| formula | space group | case | functional | remark | result |
|---|---|---|---|---|---|
| CoCuNi2 | P3m1, #156 | - | EAM (force field) | - | volume 11.3 Å³/atom |
| MnBi2Te4 | - | sheet | DFT (LDA) | - | electron affinity 4.49 eV |
| AlO4Sb | P63mc, #186 | - | DFT-PBE | - | density 2.444 g/cm³; mean distance to the nearest neighbour 1.765 Å; lattice constant a 5.892 Å; lattice constant c 9.616 Å; mean distance from Sb to its 4 nearest neighbours 1.862 Å |
| Li2HfV | Pmmm | - | MS2 | doubtful: it includes the strain energy of another functional's geometry | formation energy 0.44 eV/atom |
| PTe2Ti2 | - | ultrathin sheet, bilayer, 0° twist, Te atop P | rev-vdW-DF2 | - | work function 5.14 eV |
| PdBr2 | C2/c | - | GW (G0W0@PBE) | - | calculated band gap 1.64 eV |
| B2FePt | Pmc21, #26 | - | PET-OMat-S (machine-learned potential) | - | bulk modulus 209 GPa |
| GaInSe2 | - | ultrathin sheet, 180°-twisted bilayer, Se-on-In stacking | r²SCAN+D3(BJ) | doubtful | electron affinity 4.64 eV |
| BiSbSeTe2 | - | ultrathin sheet, 180°-twisted bilayer, Te-on-Sb stacking | PBEsol+D3 | - | calculated smallest direct gap 0.573 eV |
| SSeW | - | ultrathin sheet, bilayer, 180° twist, S above a hollow site | PBE+D3(BJ) | - | binding energy of the two layers 0.503 J/m² |
| Co3Ir | P63/mmc, #194 | - | DFT-PBE | - | net magnetic moment 1.24 μB/atom |
| InN3Sc2 | Immm, #71 | - | WC | - | mean electron effective mass 0.42 m_e |
| MgFeS2O8 | C2/m | 1 + 1 superlattice | hybrid DFT (HSE06) | - | largest spin moment on one atom 3.721 μB |
| WSTe | - | sheet, two layers, parallel, S over Te | PBE+D3(BJ) | - | lattice constant a 3.320 Å; mean distance to the nearest neighbour 2.523 Å; height between the outermost atoms 10.49 Å; spacing of the two layers' centres 7.087 Å |
| N2NbZr | C2/m, #12 | - | TPSS | - | density of states within about 0.4 eV of the Fermi level 0.361 states/eV per atom |
| Cd2MgSeTe3Zn | Pm, #6 | superlattice period 1 + 1 | PET-OMat-S (machine-learned potential) | - | shear modulus (Hill average) 15.33 GPa; Young's modulus (Hill average) 40.55 GPa; highest zone-centre vibration of the computed cell 255.2 cm⁻¹; Poisson's ratio (Hill average) 0.323; longitudinal speed of sound in a polycrystal 3.428 km/s; transverse speed of sound in a polycrystal 1.754 km/s |
| SSeTiW | P3m1, #156 | - | DFT-PBE | - | bulk modulus 157 GPa |
| CdCl2 | - | ultrathin sheet | DFT (LDA) | - | calculated band gap 3.91 eV |
| wurtzite AlAs | P63mc, #186 | - | DFT (r2SCAN) | - | hole mass (harmonic mean over directions) 0.328 m_e |
| Ba2BrClF2 | P4mm, #99 | superlattice period 1 + 1 | PBE+SOC | - | mean electron effective mass 0.58 m_e |
| CrS2 | I-42d | - | DFT (LDA) | - | calculated band gap 0.00 eV |
| C6GeSi | P-4m2, #115 | superlattice period 2 + 2 | DFT-PBEsol | - | formation energy 0.62 eV/atom |
| antiperovskite OSnSr3 | Pm-3m, #221 | - | MACE-MPA-0+D3(BJ) (machine-learned potential) | - | formation energy -1.67 eV/atom |
| Co4AgAuZn2 | P2/m | 1 + 1 superlattice | PET-OMat-S (machine-learned potential) | - | bulk modulus 137 GPa |